When Ag2FeSnS4 (Fmm2) is calculated with MS1, the maximum site-projected spin moment is 3.234 μ_B.

We ran PBEsol on an Er substitutional on U (site 1 of 3) in triuranium octoxide (U3O8) (#63) (1 in 12) and found that its lattice parameter a is 7.032 angstrom, its lattice parameter b is 11.38 angstrom, its unit cell dimension c is 8.270 angstrom, its average bond length at the dopant site (7 nearest neighbors) is 2.311 angstrom and its relative change in volume per atom is 0.217 %.